Relaxed structures from a DFT study of Fe on Ga's site next to interstitial Li in GaN (P63mc)

They can include metastable forms, forms that only their symmetry keeps from distorting, and reference structures, such as a clean host or a free molecule. Many lattices were held, and may come from another functional. Learned potentials proposed many of the starting structures, and made any amorphous part.

A supercell with the defect (1 Fe, 77 Ga, 1 Li and 78 N atoms, charge +1, net moment 5 μB), relaxed in HSE06:
157
Lattice="11.1438 -2.7574 5.1846 -1.592 -8.2721 10.3692 6.3679 -5.5148 -10.3692" pbc="T T T"
N 7.958 -6.432 -8.414
Ga 6.367 -7.338 -7.761
N 6.367 -7.353 -5.815
N 9.553 -7.352 -5.821
N 12.736 -7.353 -5.823
N 4.782 -4.597 -5.831
Ga 6.368 -9.192 -5.18
Ga 9.554 -9.19 -5.182
Ga 4.774 -6.433 -5.188
Ga 7.96 -6.436 -5.181
Ga 11.145 -6.435 -5.183
N 3.226 -3.652 -3.255
N 6.367 -9.194 -3.229
N 9.553 -9.191 -3.226
N 12.737 -9.191 -3.228
N 15.919 -9.19 -3.23
N 4.77 -6.434 -3.233
N 7.959 -6.434 -3.227
N 11.144 -6.434 -3.228
N 6.377 -3.673 -3.237
Ga 4.777 -10.112 -2.593
Ga 7.961 -10.11 -2.592
Ga 11.145 -10.11 -2.593
Ga 14.328 -10.111 -2.595
Ga 6.365 -7.356 -2.599
Ga 9.552 -7.353 -2.593
Ga 12.737 -7.352 -2.594
Ga 15.921 -7.35 -2.599
Ga 4.801 -4.598 -2.6
Ga 7.963 -4.594 -2.597
N 6.368 -12.86 -0.639
N 4.779 -10.112 -0.64
N 7.964 -10.11 -0.635
N 11.145 -10.115 -0.631
N 14.327 -10.113 -0.638
N 3.2 -7.364 -0.638
N 6.367 -7.36 -0.646
N 9.55 -7.351 -0.631
N 12.74 -7.351 -0.632
N 4.782 -4.604 -0.647
N 7.959 -4.588 -0.644
N 11.146 -4.596 -0.638
N 3.177 -1.83 -0.646
Ga 11.146 -11.969 -0.03
Ga 14.328 -11.95 0.001
Ga 4.776 -11.947 -0.002
Ga 7.963 -11.948 -0.004
Ga 3.192 -9.204 0.001
Ga 6.37 -9.195 -0.002
Ga 9.552 -9.192 -0.007
Ga 12.738 -9.194 -0.009
Ga 4.788 -6.438 0.001
Ga 7.946 -6.424 -0.03
Ga 11.145 -6.432 -0.009
Ga 14.343 -6.424 -0.03
Fe 3.169 -3.686 -0.012
Ga 6.367 -3.672 -0.002
Ga 9.553 -3.679 0.001
Ga 1.596 -0.902 0.004
N 11.143 -12.004 1.929
N 7.913 -6.408 1.929
N 9.544 -14.716 1.951
N 4.777 -11.948 1.951
N 7.963 -11.947 1.953
N 14.325 -11.949 1.955
N 3.186 -9.19 1.952
N 6.371 -9.19 1.953
N 9.565 -9.184 1.968
N 12.722 -9.187 1.964
N 1.592 -6.438 1.975
N 4.766 -6.433 1.953
N 11.141 -6.448 1.965
N 3.175 -3.682 1.955
N 6.358 -3.672 1.951
N 9.552 -3.684 1.955
Ga 11.144 -10.208 2.514
Ga 9.468 -7.304 2.514
Ga 12.812 -7.309 2.514
Ga 6.367 -12.865 2.591
Ga 9.537 -12.888 2.59
Ga 12.748 -12.889 2.591
Ga 4.776 -10.113 2.589
Ga 7.957 -10.112 2.592
Ga 14.329 -10.113 2.592
Ga 3.19 -7.359 2.608
Ga 6.346 -7.356 2.592
Ga 1.591 -4.596 2.609
Ga 4.773 -4.596 2.593
Ga 7.947 -4.575 2.591
Ga 11.144 -4.593 2.594
Ga 3.179 -1.84 2.594
Ga 6.363 -1.838 2.593
Li 11.129 -8.28 3.799
N 14.324 -15.617 4.546
N 6.366 -12.873 4.544
N 9.553 -12.864 4.543
N 12.733 -12.859 4.544
N 1.591 -10.101 4.537
N 4.771 -10.111 4.542
N 7.939 -10.123 4.547
N 11.138 -10.08 4.524
N 6.374 -7.355 4.544
N 9.576 -7.371 4.524
N 12.681 -7.384 4.516
N 4.778 -4.595 4.547
N 7.964 -4.599 4.544
N 11.142 -4.572 4.549
N 3.189 -7.35 4.553
N 1.592 -4.595 4.554
Ga 12.731 -14.702 5.184
Ga 7.952 -11.963 5.186
Ga 4.778 -11.949 5.179
Ga 11.141 -11.943 5.178
Ga 3.184 -9.19 5.181
Ga 6.352 -9.194 5.186
Ga 9.483 -9.23 5.24
Ga 12.794 -9.232 5.238
Ga 1.594 -6.434 5.19
Ga 4.78 -6.431 5.188
Ga 7.964 -6.436 5.179
Ga 11.138 -6.36 5.239
Ga 6.367 -3.677 5.186
Ga 9.543 -3.661 5.187
N 12.734 -14.703 7.138
N 7.963 -11.95 7.138
N 11.142 -11.941 7.129
N 3.19 -9.186 7.133
N 6.369 -9.193 7.137
N 1.592 -6.434 7.141
N 4.781 -6.432 7.141
N 7.967 -6.436 7.13
N 9.545 -9.194 7.161
N 11.141 -6.428 7.16
Ga 9.553 -12.868 7.775
Ga 12.735 -12.863 7.769
Ga 1.601 -10.087 7.771
Ga 4.776 -10.109 7.775
Ga 7.947 -10.119 7.792
Ga 11.14 -10.116 7.792
Ga 0 -7.351 7.777
Ga 3.185 -7.35 7.772
Ga 6.373 -7.355 7.77
Ga 9.547 -7.35 7.792
N 4.774 -10.11 9.728
N 7.96 -10.114 9.738
N 11.144 -10.11 9.737
N 3.181 -7.358 9.724
N 6.376 -7.36 9.723
N 9.552 -7.354 9.737
Ga 11.143 -11.948 10.369
Ga 3.184 -9.194 10.367
Ga 6.367 -9.196 10.368
Ga 9.551 -9.193 10.374
N 11.141 -11.951 12.323
N 6.368 -9.203 12.322
N 9.55 -9.193 12.325
Ga 7.962 -10.114 12.961
